DFT results

Zn8Y (I4/mmm)
functional: r2SCAN
Y-site V_zz: -2.32 ×10²¹ V/m²
asymmetry parameter η of the Y EFG tensor: 0.00